Computed values

compound & case & functional & remark & harmonic wavenumber [cm-1] \\
\hline
hydroxylated ($\bar{1}$11) surface of monoclinic HfO$_2$ with 2.3 terminal OH/nm² and 2.3 bridging OH/nm² & band of the bend of OH bonded to two Hf (the 3rd highest in wavenumber of 4 such; one mode per cell) at the reacting site after the step O-H* + Si(nPr)Cl3 → O-Si(nPr)Cl2* + HCl, cell area 1.3 nm² & GGA-PBEsol & such values missed their lab check in r2SCAN+rVV10; the product may have lower forms & 936 \\